First-principles data

| Formula | Space group | System | Theory | Remark | Result | experiment |
|---|---|---|---|---|---|---|
| Ga<sub>4</sub>AlP<sub>2</sub>As<sub>3</sub> | #160 | (11-20) face, thickness t = 3.9 Å | PBEsol | - | electron affinity 3.8 eV | - |
| CoCuAl2 | P4/mmm | (110) surface, 6.1 Å film | PBEsol | - | net magnetic moment 0.1 μB/atom | - |
| InGaAsSb | #8 | - | vdW-DF | doubtful: it includes the strain energy of another functional's geometry | formation energy -0.1 eV/atom | - |
| alpha-quartz GeO2 | P3221 | (0001) surface, 9.5 Å film | PBE | doubtful: it includes the strain energy of another functional's geometry | surface energy 0.7 J/m2 | - |
| brucite MgH<sub>2</sub>O<sub>2</sub> | - | ultrathin sheet, 5-layer stack | PBE+D3(BJ) | - | electron affinity 1.0 eV | - |
| GeSc<sub>2</sub>Se<sub>2</sub>Te<sub>2</sub> | #160 | - | LDA | - | density of states within about 0.4 eV of the Fermi level 0.238 states/eV per atom | - |
| Mo<sub>2</sub>SSe<sub>3</sub> | #156 | neutral S<sub>Mo</sub> center (next to 3 S and 3 Se), biaxially strained by -1% in the (0001) plane, cell of 24 atoms | LDA | doubtful | net spin moment of the cell 0.497 μB; largest spin moment on one atom 0.105 μB | - |
| Ti<sub>2</sub>HfCN<sub>2</sub> | #44 | neutral V<sub>C</sub> center, 30 atoms per supercell, pure elements as reference | PET-OMat-S (machine-learned potential) | - | formation energy 1.5 eV | - |
| Ag<sub>2</sub>CuSn | #11 | - | r2SCAN | doubtful: it includes the strain energy of another functional's geometry | formation energy 0.1 eV/atom | - |
| La<sub>2</sub>ScAlO<sub>6</sub> | #148 | - | PBEsol | doubtful | hole mass (harmonic mean over directions) 0.996 m_e | - |
| PtNi<sub>3</sub> | #15 | (001) face, thickness t = 7.3 Å | RPBE | - | density of states within about 0.2 eV of the Fermi level 1.698 states/eV per atom; spin polarisation near the Fermi level -76.63 %; largest spin moment on one atom 0.790 μB | - |
| TaSiC<sub>2</sub> | #160 | (11-20) face, thickness t = 9.6 Å | PBE | - | density of states within about 0.2 eV of the Fermi level 0.241 states/eV per atom | - |
| ZrPtGe | #216 | Ti<sub>Zr</sub> center, 1 in every 8 substituted | r²SCAN+rVV10 | doubtful: it includes the strain energy of another functional's geometry | substitution energy 0.6 eV | - |
| LiBC | #194 | - | r2SCAN | - | calculated band gap 1.1 eV | - |
| TiTaSi<sub>4</sub> | #22 | (110) face, thickness t = 6.3 Å | PBEsol | - | work function 4.1 eV | - |
| Ba3GaN3 | - | (0001) film, about 8 Å thick (on the ordered crystal's own axes) | PW91 | - | electron affinity 2.3 eV | - |
| orthorhombic RuB<sub>2</sub> | - | Pd<sub>Ru</sub> center, 1 in every 16 substituted | SevenNet-0 (machine-learned potential) | - | substitution energy 1.0 eV | - |
| Co<sub>3</sub>Ni<sub>3</sub>Cd<sub>2</sub>N<sub>2</sub> | #47 | - | revPBE | - | density of states within about 0.4 eV of the Fermi level 0.817 states/eV per atom; spin polarisation near the Fermi level -41.64 %; largest spin moment on one atom 1.063 μB | - |
| TaMoAs2I2 | Cm | sheet, 2 layers | PBE+D3(BJ) | - | cleavage energy 0.9 J/m2 | - |
| HfTe<sub>2</sub> | #164 | - | PBE+D3(BJ) | - | density of states within about 0.4 eV of the Fermi level 0.279 states/eV per atom | - |
| SnSSe | #12 | ultrathin sheet, 2-layer stack | HSE06@PBE | - | ionization energy 6.5 eV | - |
| Ta4C3 | R3m | neutral Ta vacancy (site 1 of 4), 28-atom cell, C-rich | MACE-MPA-0 (machine-learned potential) | - | formation energy 3.2 eV | - |
| rock-salt PbSe | Fm-3m | - | LDA | - | formation energy -0.5 eV/atom | formation enthalpy = -24.6 kcal/mol (clausthalite) |
| BaCaSi4 | C2221 | (110) surface, 13.0 Å film | WC | - | density of states within about 0.2 eV of the Fermi level 0.340 states/eV per atom | - |
| Ba4ZrSnTi2O12 | Pmm2 | - | PBEsol | - | volume 14 Å³/atom | - |
| Y<sub>2</sub>ScInN<sub>4</sub> | #12 | - | PBEsol | - | volume 13 Å³/atom | - |
| beta-GaAlO<sub>3</sub> | - | - | PBEsol | - | volume 10 Å³/atom | - |
| In3AlGa2P3As3 | P31m | (10-10) surface, 6.2 Å film | r2SCAN | doubtful: the step to a band edge, which was taken from another method's bands, may not hold here | electron affinity 4.4 eV | - |
| Co<sub>2</sub>B | #140 | - | revPBE | - | net magnetic moment 0.7 μB/atom | saturation moment per atom = 0.507 μB (printed per 3d atom) |
| Al<sub>2</sub>GaPSb<sub>2</sub> | #119 | - | LDA | - | calculated band gap 0.4 eV | - |
| Ti2CSn MAX phase | P63/mmc | Pb substituting for Sn, 1 in 8 | LAK | doubtful: it includes the strain energy of another functional's geometry | substitution energy 0.7 eV | - |
| WSSe | #164 | ultrathin sheet, 3-layer stack | PBE0@PBE | doubtful | ionization energy 5.0 eV | - |